Simulation summary

[r2SCAN meta-GGA] MgY2Ag (Fm-3m, no. 225) (remark: without LO-TO splitting): highest Γ-point phonon frequency = 232 1/cm
[HSE06+D3] CaMgBiCl (R-3m, no. 166) (remark: without LO-TO splitting): highest Γ-point phonon frequency = 256 1/cm
[BEEF-vdW] W2N (P63/mmc, no. 194) (remark: without LO-TO splitting): highest Γ-point phonon frequency = 548 1/cm
[HSE06 hybrid DFT] MnInAl2 (I4/mmm, no. 139) (remark: without LO-TO splitting): highest Γ-point phonon frequency = 235 1/cm
[DFT (PBEsol)] Co3Ge (Pm-3m, no. 221) (remark: without LO-TO splitting): highest Γ-point phonon frequency = 281 1/cm
[r2SCAN+D3(BJ)] CaOBr (C2/m, no. 12) (remark: without LO-TO splitting): highest Γ-point phonon frequency = 879 1/cm
[vdW-DF3-opt1] TaO (R-3m, no. 166), at p = 8 GPa (remark: without LO-TO splitting): highest Γ-point phonon frequency = 376 1/cm
[PET-MAD-S 1.6+D3(BJ) (machine-learned potential)] FrScSe2 (R-3m) (remark: without LO-TO splitting): highest Γ-point phonon frequency = 269 1/cm